* gaseous Te(SiH3)⁻, singlet, anion of: (silyl)tellurium: ωB97X-D3(BJ) Te-Si distance 2.404 Å